Calculations on a (110) film of La2AsSb (about 9 Å thick ({100} on the underlying cubic axes), with Lu for the outermost La) with TM (remark: doubtful) yield a work function Φ of 4.37 eV.

With DFT (PBEsol), we obtain for the C1 Ge3 (100) surface (Imm2) (9.3 Å slab) a work function Φ of 4.69 eV.

Calculations on a slab cut parallel to the (11-20) plane of BaYZn2Ge2 (barium yttrium zinc germanide) (~8 Å thick, indexed on the ordered crystal's axes, outermost Zn replaced by Li) with DFT (PBEsol) yield a work function Φ of 2.89 eV.

Calculations on the (10-11) face of Nb-Mn compound Nb7Mn6 (R-3m) (4.2 Å slab) with r2SCAN meta-GGA yield a work function Φ of 4.05 eV.